A neutral Ir vacancy in Ta2NbIr (Fm-3m) (32-atom cell) was studied in DFT-PBEsol, where its average DOS within approximately ±0.4 eV of the Fermi level equals 0.535 states/eV per atom.
Within SCAN, P_N (next to 3 Hf and 3 Zr) in HfZrTiN3 (P3m1, trigonal) (with 16.7% phosphorus) is found to have an average DOS within approximately ±0.4 eV of the Fermi level of 0.344 states/eV per atom.
Hf6C5N (C2/m, monoclinic) was studied in r2SCAN+rVV10, where its average DOS within approximately ±0.4 eV of the Fermi level equals 0.127 states/eV per atom.
V_Ta^{0} in TaNbAsP (Imm2, orthorhombic) (supercell of 36 atoms) was studied in DFT-PBE, where its average DOS within approximately ±0.4 eV of the Fermi level equals 0.414 states/eV per atom.
Bi_Se (site 1 of 3) in NbWSSe3 (P3m1, trigonal) (substituted fraction x = 1/12) was studied in DFT (LDA), where its average DOS within approximately ±0.4 eV of the Fermi level equals 0.332 states/eV per atom.
TiNiCu (I4mm, tetragonal) was studied in optB86b-vdW, where its average DOS within approximately ±0.4 eV of the Fermi level equals 0.530 states/eV per atom.
Si_i^{0} in ordered PtGe0.5Si0.5 (Pm, monoclinic) (supercell of 32 atoms) was studied in DFT-PBEsol, where its average DOS within approximately ±0.4 eV of the Fermi level equals 0.315 states/eV per atom.
Within DFT-r2SCAN, Ti2Ni2Cu2Al9 (P3m1, trigonal) is found to have an average DOS within approximately ±0.4 eV of the Fermi level of 0.446 states/eV per atom.
Within DFT-PBEsol, CSi7 (R3m, rhombohedral) is found to have an average DOS within approximately ±0.4 eV of the Fermi level of 0.097 states/eV per atom.
Hf2TiC3 (I4/mmm, tetragonal) was studied in DFT-r2SCAN, where its average DOS within approximately ±0.4 eV of the Fermi level equals 0.128 states/eV per atom.
V_Pt^{0} in Ti2PtNiSi2 (Pmn21, orthorhombic) (supercell of 24 atoms) was studied in DFT-PBEsol, where its average DOS within approximately ±0.4 eV of the Fermi level equals 0.588 states/eV per atom.
Within DFT-PBEsol, Ta_W^{0} (site 1 of 3) in TaW3Se8 (Pmm2, orthorhombic) (supercell of 24 atoms) (remark: doubtful) is found to have an average DOS within approximately ±0.4 eV of the Fermi level of 0.302 states/eV per atom.
Within DFT-PBE, B20 PtAl (remark: doubtful) is found to have an average DOS within approximately ±0.4 eV of the Fermi level of 0.183 states/eV per atom.
N_i^{0} in Ta2NbN3 (P-62c, hexagonal) (supercell of 36 atoms) was studied in DFT-r2SCAN, where its average DOS within approximately ±0.4 eV of the Fermi level equals 0.086 states/eV per atom.
Within DFT-PBE, WGe2SiO8 (Immm, orthorhombic) is found to have an average DOS within approximately ±0.4 eV of the Fermi level of 0.231 states/eV per atom.
Within DFT-r2SCAN, S_As in ordered NbAs0.5P0.5 (Imm2, orthorhombic) (substituted fraction x = 1/9) is found to have an average DOS within approximately ±0.4 eV of the Fermi level of 0.259 states/eV per atom.
Ag2As2S3Te3 (Cm) was studied in DFT-PBE, where its average DOS within approximately ±0.4 eV of the Fermi level equals 0.328 states/eV per atom.
Within PBE+D3(BJ), V_Ti^{0} in TiSnSe4 (P-3m1, trigonal) (supercell of 24 atoms) is found to have an average DOS within approximately ±0.4 eV of the Fermi level of 0.318 states/eV per atom.
Within DFT-r2SCAN, Hf_Ta (site 3 of 3) in Ta6NbC7 (Immm, orthorhombic) (with 16.7% hafnium) is found to have an average DOS within approximately ±0.4 eV of the Fermi level of 0.293 states/eV per atom.
Co_Pd in PdCd3 (Pm-3m, cubic) (substituted fraction x = 1/8) was studied in DFT-PBEsol, where its average DOS within approximately ±0.4 eV of the Fermi level equals 0.404 states/eV per atom.
Nb_W in WReO6 (P4/mmm, tetragonal) (substituted fraction x = 1/4) was studied in AM05, where its average DOS within approximately ±0.4 eV of the Fermi level equals 0.144 states/eV per atom.
Within vdW-DF-cx, Zn_Ni (site 3 of 3) in PdNi3Si4 (Pm, monoclinic) (with 16.7% zinc) is found to have an average DOS within approximately ±0.4 eV of the Fermi level of 0.328 states/eV per atom.
Within DFT-PBE, Ga_Al (14-fold site) in Ni3CuAl4 (R-3m, rhombohedral) (with 6.25% gallium) is found to have an average DOS within approximately ±0.4 eV of the Fermi level of 0.328 states/eV per atom.
Within DFT (LDA), PtSeTe (P-3m1) is found to have an average DOS within approximately ±0.4 eV of the Fermi level of 0.394 states/eV per atom.